First-principles data

SiH2 adsorbed on bare Mo(110), coverage 0.89 per nm², intact | vdW-DF2 (remark: at best metastable, as a reacted form is lower in r2SCAN+rVV10) | shortest bond from adsorbate Si to surface Mo 2.51 Å